PBE+D3(BJ) run on Ta₂W₂S₅Se₃ (space group No. 8) finished: lattice constant a = 25.10 Å, lattice constant b = 3.278 Å, lattice constant c = 5.679 Å
DFT-PBE run on Pt (space group Fm-3m) finished: lattice constant a = 3.968 Å, density = 20.74 g/cm³, mean distance to the nearest neighbour = 2.806 Å, mean distance from Pt to its 12 nearest neighbours = 2.806 Å; vs measured: a = 3.916 Å (fcc), density = 21.4 g/cm³ (fcc, 293 K)
DFT-PBEsol run on GaAl3O6 (space group Cm) finished: lattice constant a = 11.96 Å, lattice constant b = 2.958 Å, lattice constant c = 5.678 Å
DFT-PBE run on In3Ga2AlN6 (space group Cm) finished: lattice constant a = 12.42 Å, lattice constant b = 3.366 Å, lattice constant c = 8.069 Å
DFT (r2SCAN) run on Hf8N5 (space group P-4m2) finished: lattice constant a = 4.489 Å, lattice constant c = 9.124 Å
DFT-PBEsol run on GaAlN₂ (gallium aluminum nitride) (space group No. 156), Sc-for-Al substitution (site 2 of 2), 1 out of 8 finished: lattice constant a = 3.172 Å, lattice constant c = 10.22 Å, mean distance from the doped site to its 4 nearest neighbours = 2.042 Å, change in volume per atom = 2.034 %
DFT-PBEsol run on In₃Se₂S, isolated sheet finished: lattice constant a = 3.935 Å, lattice constant b = 20.42 Å, mean distance to the nearest neighbour = 2.576 Å, height between the outermost atoms = 5.430 Å, mean distance from In to its 4 nearest neighbours = 2.638 Å
DFT-PBEsol run on GeSiC₂ (space group No. 160) finished: lattice constant a = 3.155 Å, lattice constant c = 16.18 Å, density = 4.454 g/cm³, mean distance to the nearest neighbour = 1.765 Å, shortest distance between two atoms = 1.578 Å
DFT-PBEsol run on TiO2 (space group P6222) finished: lattice constant a = 5.713 Å, lattice constant c = 6.275 Å
DFT (r2SCAN) run on SnSiGe₂ (space group No. 6) finished: lattice constant a = 7.154 Å, lattice constant b = 4.129 Å, lattice constant c = 10.12 Å, β of the conventional cell = 90.11 °
rev-vdW-DF2 run on TiSeTe (space group No. 187), Nb-for-Ti substitution (next to 6 Se), 12.5% Nb doping finished: lattice constant a = 3.575 Å, lattice constant c = 13.22 Å, mean distance from the doped site to its 6 nearest neighbours = 2.619 Å, change in volume per atom = 0.027 %
DFT-PBEsol run on Li₁₅Si₄ (lithium silicide) (space group No. 220), Ge-for-Si substitution, 1 out of 8 finished: lattice constant a = 10.60 Å, mean distance from the doped site to its 12 nearest neighbours = 2.762 Å, change in volume per atom = 0.283 %
DFT (r2SCAN) run on intermetallic AgCuIn₄ (space group No. 97) finished: lattice constant a = 6.777 Å, lattice constant c = 5.485 Å
DFT-PBE run on WGe₂ (tungsten germanide) (space group No. 71), Ti-for-W substitution, +0.8% biaxial strain in the (100) plane, 1/9 doping finished: lattice constant a = 3.330 Å, lattice constant b = 3.370 Å, lattice constant c = 8.357 Å, mean distance from the doped site to its 10 nearest neighbours = 2.752 Å, change in volume per atom = 0.120 %
DFT-PBEsol run on Ge2BiSb3Te8 (space group P1), Sn substituting for Ge (site 2 of 2), 1 in 4 finished: lattice constant a = 4.296 Å, lattice constant b = 7.368 Å, lattice constant c = 13.36 Å, mean distance from the doped site to its 6 nearest neighbours = 3.039 Å, change in volume per atom = 1.289 %
DFT-PBEsol run on HfVO4 (space group Cmmm) finished: lattice constant a = 6.527 Å, lattice constant b = 6.590 Å, lattice constant c = 3.080 Å
DFT (LDA) run on Pd2SnGe (space group Pmn21) finished: lattice constant a = 3.546 Å, lattice constant b = 6.142 Å, lattice constant c = 6.242 Å, density = 9.873 g/cm³, mean distance to the nearest neighbour = 2.547 Å, mean distance from Sn to its 8 nearest neighbours = 2.808 Å
DFT-PBE run on intermetallic TiW₂ (space group No. 12) finished: lattice constant a = 9.571 Å, lattice constant b = 4.485 Å, lattice constant c = 5.499 Å, density = 14.28 g/cm³, mean distance to the nearest neighbour = 2.714 Å, β of the conventional cell = 125.0 °
r2SCAN+D3(BJ) run on Mo₂SSe₃ (space group No. 156), Sb-for-Se substitution (site 1 of 3), 1 out of 12 finished: lattice constant a = 3.271 Å, lattice constant c = 12.96 Å, mean distance from the doped site to its 3 nearest neighbours = 2.754 Å, change in volume per atom = 1.243 %
DFT (r2SCAN) run on Ti₂NbCN₂ (space group No. 44), P-for-N substitution (site 2 of 2), 25% P doping finished: lattice constant a = 3.145 Å, lattice constant b = 4.493 Å, lattice constant c = 9.531 Å, mean distance from the doped site to its 6 nearest neighbours = 2.421 Å, change in volume per atom = 10.43 %
DFT-PBE run on Ti₂Fe₄InAs (titanium iron indium arsenide) (space group No. 166), Pb-for-In substitution, 1 out of 4 finished: lattice constant a = 4.192 Å, lattice constant c = 20.54 Å, mean distance from the doped site to its 14 nearest neighbours = 2.798 Å, change in volume per atom = 0.731 %
DFT-PBEsol run on cubic CsPbBr₃ finished: lattice constant a = 5.867 Å, density = 4.768 g/cm³, mean distance to the nearest neighbour = 3.176 Å, mean distance from Pb to its 6 nearest neighbours = 2.933 Å; vs measured: a = 5.874 Å (cubic perovskite); CsPbBr3 (orthorhombic, Pnma): density = 4.86 g/cm³
rVV10 run on TiSnSe₄ (titanium tin selenide) (space group No. 156), Cr-for-Sn substitution, 1 out of 4 finished: lattice constant a = 3.731 Å, lattice constant c = 12.11 Å, mean distance from the doped site to its 6 nearest neighbours = 2.553 Å, change in volume per atom = -3.488 %
DFT-PBEsol run on Ti₅Ge₃ (titanium germanide) (space group No. 193), Mn-for-Ti substitution (15-fold site), 1 out of 20 finished: lattice constant a = 7.488 Å, lattice constant c = 5.146 Å, mean distance from the doped site to its 15 nearest neighbours = 2.994 Å, change in volume per atom = -0.557 %